DFT results

Calculations on Al(CH3)F2(ads) → Al(CH3)F(ads) + F(ads) on the Rh(100) surface with r2SCAN+rVV10//rev-vdW-DF2 (remark: the same calculation in rev-vdW-DF2 missed its lab check) yield an activation energy (Ea) relative to the adsorbed reactant state of 0.84 eV and a transition-state energy referenced to the vapour-phase reactant of -0.78 eV.

Calculations on the reaction AlCpCl* → AlCl* + (Cp)* on Al-terminated D023-ZrAl3(110) with optB88-vdW//rev-vdW-DF2 (remark: the same calculation in rev-vdW-DF2 missed its lab check) yield an activation energy (Ea) relative to the adsorbed reactant state of 0.34 eV.

With RPBE//rev-vdW-DF2, we obtain for Cl transfer from adsorbed SiCl2CH2CHCH2 to the Ni/Si-terminated NiSi(010) surface (unit cell with b < a < c) to give SiClCH2CHCH2* and Cl* an activation energy (Ea) relative to the adsorbed reactant state of 0.25 eV.

Calculations on the formation of Ir(1,5-COD)* and cyclo[CCHCHCHCH]* from Ir(cyclo[CCHCHCHCH])(1,5-COD)* on Ir(100) (cod: 1,5-cyclooctadiene) with r2SCAN+rVV10//rev-vdW-DF2 (remark: the same calculation in rev-vdW-DF2 missed its lab check; an adsorbate's ring lies on the surface, and has nearly left its metal; only an estimate, as no saddle converged) yield an activation energy (Ea) relative to the adsorbed reactant state of 0.39 eV.

Calculations on the reaction Al(CH3CH(CH2)CH3)(dmap)* → Al(CH3CH(CH2)CH3)* + dmap* on Al/Cu-terminated θ-CuAl2(101) (dmap: 1-dimethylamino-2-propoxide) with rev-vdW-DF2 (remark: this method missed its lab check) yield an activation energy (Ea) relative to the adsorbed reactant state of 1.29 eV.

With r2SCAN+rVV10//rev-vdW-DF2, we obtain for the reaction Al(Me-amd)(C2H5)2* → Al(C2H5)2* + Me-amd* on Al/Cu-terminated η2-CuAl(001) (axes b < c < a) (Me-amd: N,N'-dimethylacetamidinate) (remark: the same calculation in rev-vdW-DF2 missed its lab check) an activation energy (Ea) relative to the adsorbed reactant state of 0.14 eV and a transition-state energy referenced to the vapour-phase reactant of -1.83 eV.

With r2SCAN+rVV10//rev-vdW-DF2, we obtain for CH2CCHCCH2* → CH2CCCCH2* + H* on the Sc/Si-terminated ScSi(010) surface (lattice constants c < a < b) (remark: the same calculation in rev-vdW-DF2 missed its lab check) an activation energy (Ea) relative to the adsorbed reactant state of 1.39 eV.

Calculations on the reaction Ni(CH2CHCH2)(Cp)* → Ni(cyclo[CCHCHCHCH])(CH2CHCH2)* + H* on Al/Ni-terminated NiAl(110) precovered with 3.0 (Cp) per nm² (A = 1.64 nm²) with RPBE//rev-vdW-DF2 (remark: the reactant is unbound in this method, so this means little) yield an activation energy (Ea) relative to the adsorbed reactant state of 2.56 eV.

With optB88-vdW//rev-vdW-DF2, we obtain for the reaction Ti(N(CH3)2)3(Cp)* → Ti(N(CH3)2)3* + (Cp)* on Si-terminated C49-TiSi2(021) (axes a < c < b) (remark: the same calculation in rev-vdW-DF2 missed its lab check; only an estimate, as no saddle converged) an activation energy (Ea) relative to the adsorbed reactant state of 0.89 eV and a transition-state energy referenced to the vapour-phase reactant of -0.45 eV.

With r2SCAN+rVV10//rev-vdW-DF2, we obtain for SiBr2* ⟶ SiBr* + Br* on the Si-terminated ZrSi2(021) surface (c < a < b) (remark: the same calculation in rev-vdW-DF2 missed its lab check) an activation energy (Ea) relative to the adsorbed reactant state of 0.26 eV and a transition-state energy referenced to the vapour-phase reactant of -2.51 eV.

With rev-vdW-DF2, we obtain for the decomposition of surface-bound N2H4 to surface-bound NH2NH and H on Mo(321) with 6.3 coadsorbed Br atoms per nm² (A = 1.11 nm²) (remark: this method missed its lab check on clean surfaces' barriers; the barrier may be too high, as the path starts above the reactants' lowest state) an activation energy (Ea) relative to the adsorbed reactant state of 0.69 eV, an Ea,rev (from separately adsorbed products) of 1.55 eV and a change in transition-state energy from the clean surface, with both energies relative to the gas of 0.44 eV.

With RPBE//rev-vdW-DF2, we obtain for the elementary step Si2Cl6* → 2 SiCl3* on a CoSi2(111) slab with Si termination and 3.6 CO/nm² precoverage (A = 1.12 nm²) (remark: only an estimate, as no saddle converged; the reactant is unbound in this method, so this means little) an activation energy (Ea) relative to the adsorbed reactant state of 2.20 eV.

Calculations on the reaction tmm* → CH2C(CH)CH2* + H* on Al-terminated Ni2Al3(10-11) (tmm: trimethylenemethane) with optB88-vdW//rev-vdW-DF2 (remark: the same calculation in rev-vdW-DF2 missed its lab check) yield an activation energy (Ea) relative to the adsorbed reactant state of 1.94 eV.

Calculations on Ru(acac)2(CO)2* → Ru(acac)2(CO)* + CO* on Al-modified Ru(10-15) (Al coverage 5.9 nm⁻²) (1.69 nm² cell, acac: acetylacetonate) with RPBE//rev-vdW-DF2 yield an activation energy (Ea) relative to the adsorbed reactant state of 0.87 eV and a transition-state energy referenced to the vapour-phase reactant of -0.56 eV.

Calculations on scission of SiH3N(CH3)2* into N(CH3)2* and SiH3* on Si-terminated MoSi2 (112) in its tetragonal form, precovered with 1.8 C6H6 per nm² (A = 1.65 nm²) with optB88-vdW//rev-vdW-DF2 (remark: the same calculation in rev-vdW-DF2 missed its lab check on clean surfaces' barriers; an adsorbed state may be short-lived; the barrier may be too high, as the path starts above the reactants' lowest state; the surface itself rearranges) yield an activation energy (Ea) relative to the adsorbed reactant state of 1.17 eV.

With optB88-vdW//rev-vdW-DF2, we obtain for the reaction Sc(N(CH3)2)3* → Sc(CH3NCH2)(N(CH3)2)2* + H* on Al/Sc-terminated Al3Sc(111) precovered with 15.3 Al per nm² (A = 2.03 nm²) (remark: the same calculation in rev-vdW-DF2 missed its lab check on clean surfaces' barriers; the surface itself rearranges; an adsorbed state may be short-lived; the barrier may be far too high, as the path may not begin at the reactant's lowest pose; only an estimate, as no saddle converged) an activation energy (Ea) relative to the adsorbed reactant state of 1.32 eV.